ωB97X-D3(BJ) gives the reactant complex of the gas-phase oxidative addition Rh(EtCp)(CO) + H2S → RhH(EtCp)(SH)(CO) (spin-zero state) a S-H distance (bond that the reaction breaks) of 1.35 Å, a S-H Mayer bond order (bond that the reaction breaks) of 0.94, a Rh-S distance (bond that the reaction forms) of 2.29 Å, a Rh-S Mayer bond order (bond that the reaction forms) of 0.70, a Rh-H distance (bond that the reaction forms) of 3.02 Å and a Rh-H Mayer bond order (bond that the reaction forms) of 0.00.